Formula	Symmetry	Functional	Electron effective mass m* [m_e]
BaGa2GeO6	R-3	r²SCAN	0.38